## TiAu3Zn2 in P4/mmm, (110) surface plane, 6.5 Å thick film
GGA-PBEsol results
surface energy per unit area: 1.26 J/m2

## Pt3CuAl6 in P3m1, (11-20) surface plane, 6.3 Å thick film
HSE results
calculated E_gap: 0.00 eV